Simulation summary

[r2SCAN meta-GGA] Ti3FePd12 (P-6m2): N(E) within ~0.4 eV of EF = 0.425 states/eV per atom, degree of spin polarisation around EF = -15.07 %, maximum spin magnetic moment on a single atom = 3.700 Bohr magnetons
[BEEF-vdW] Au3Cu13 (Amm2), Ga at the Au position (next to 2 Au and 10 Cu), on 1 of 6 sublattice sites: N(E) within ~0.4 eV of EF = 0.283 states/eV per atom
[r2SCAN meta-GGA] Au2SnBi (P-6m2), Pb substituting for Bi, 1 in 8: N(E) within ~0.4 eV of EF = 0.399 states/eV per atom
[rVV10] TaWS2Te2 (P-6m2): N(E) within ~0.4 eV of EF = 0.680 states/eV per atom
[r2SCAN meta-GGA] HfZr5VSb2 (Amm2): N(E) within ~0.4 eV of EF = 0.791 states/eV per atom, polycrystalline shear modulus in the Voigt-Reuss-Hill approximation = 42.82 GPa, polycrystalline Young's modulus (Hill) = 113.9 GPa, highest zone-center phonon frequency of the computed cell = 262.6 cm^-1, E_mix (ref. Zr6VSb2 and Hf6VSb2, both P-62m) = 12.07 meV/atom, polycrystalline Poisson's ratio ν (Hill average) = 0.330
[r2SCAN meta-GGA] PtPdAgGa (P4mm), Sn at the Ga position, on 1 of 8 sublattice sites: N(E) within ~0.4 eV of EF = 0.264 states/eV per atom
[vdW-DF-C09] orthorhombic LaTiO3 (Pnma), Sn at the Ti position, on 1 of 8 sublattice sites (remark: doubtful: the cells may be in different spin or electronic states, so their differences needn't come from the stated change): N(E) within ~0.4 eV of EF = 0.517 states/eV per atom
[HSE06 hybrid DFT] NbSi4C5 (P3m1), neutral Si vacancy (site 4 of 4), 70-atom cell: N(E) within ~0.4 eV of EF = 0.234 states/eV per atom
[HSE06 hybrid DFT] Heusler Co2MnGa (Fm-3m), Re substituting for Mn, 25% Re: N(E) within ~0.4 eV of EF = 0.378 states/eV per atom, degree of spin polarisation around EF = -56.44 %, net spin magnetisation per cell = 26.14 Bohr magnetons, maximum spin magnetic moment on a single atom = 4.031 Bohr magnetons
[BEEF-vdW] Ti6InBi (Pm-3): N(E) within ~0.4 eV of EF = 1.539 states/eV per atom
[OFR2] V2MoMn (P4/mmm): N(E) within ~0.4 eV of EF = 0.619 states/eV per atom
[DFT (PBEsol)] Y4CNS2 (P-3m1), neutral antisite S on the C sublattice, 32 atoms per supercell: N(E) within ~0.4 eV of EF = 0.293 states/eV per atom